According to r²SCAN, L12 AuPd3 has a minimum optical phonon frequency ω_min at the Γ point (imaginary modes negative) of 121.6 cm⁻¹.

According to PBEsol+SOC, a sheet of CuZnAsBr (remark: doubtful) has an E_vac − EF of 5.07 eV.

According to PET-MAD-S 1.6 (machine-learned potential), trigonal Te in No. 152 (ε_biax = +1% in the (0001) plane) has a minimum optical phonon frequency ω_min at the Γ point (imaginary modes negative) of 83.92 cm⁻¹.

According to PBE+D3(BJ), WSnS4 in Pmma (+0.5% uniaxial strain along [010]) (remark: doubtful) has a density of states within about 0.4 eV of the Fermi energy of 0.313 states/eV per atom.

At the GGA-PBE level, Pd2Ni2SnSi3 in No. 6 shows a formation energy per atom of -0.42 eV/atom.

At the rigid-ion Morse (force field) level, Si2GeO6 in No. 21 (+2.4% uniaxial strain parallel to [100]) shows an energy difference ΔE with respect to the unstrained lattice of 3.154 meV per atom and a σ (uniaxial, tension positive) of 2.856 GPa.

According to HSE, orthorhombic BaTiO3 (+4.5% uniaxial strain parallel to [100]) has a computed minimum direct band gap of 3.856 eV. In experiments on unstrained BaTiO3 (P4mm), the smallest direct gap is 3.05 eV (298 K, optical absorption).

According to LDA, Hf2Zr2S3Se5 in P3m1 (remark: doubtful: the gap is so narrow that the bands may be crossed or inverted) has a computed electronic band gap of 0.10 eV.

At the GGA-PBEsol level, Ir2PtCuAl8 in No. 21 shows a density of states within about 0.4 eV of the Fermi energy of 0.425 states/eV per atom.

According to MACE-MPA-0 (machine-learned potential), Na2TeO in No. 157 has a K0 of 23 GPa.

According to GGA-PBE, Li3Pt in No. 225 has a minimum optical phonon frequency ω_min at the Γ point (imaginary modes negative) of 193.5 cm⁻¹.

At the MACE-MPA-0 (machine-learned potential) level, Ir2CoNi5Si8 in Pm (-2% uniaxial strain along [010]) shows an energy difference ΔE with respect to the unstrained lattice of 0.899 meV per atom and a σ (uniaxial, tension positive) of -1.122 GPa.

According to GGA-PBEsol, La2TiNiO6 in No. 123 has a cell parameter a of 3.871 angstrom, a c of 7.688 angstrom, a calculated density of 6.923 g/cm^3 and a mean distance to the closest neighbouring atom of 2.063 angstrom.

According to rev-vdW-DF2, AgBiOCl2 in No. 63 has a formation energy per atom of -0.92 eV/atom.

At the r²SCAN level, Sn3Si3N8 in No. 6 ((010) biaxial strain, ε∥ = +2.4%, ε⊥ = 0) (remark: doubtful) shows a harmonic average of the effective mass of holes over crystal directions of 2.004 m₀.

According to GGA-PBE, AgCuSnBi in Pmm2 has a volume per atom of 23.1 A^3/atom.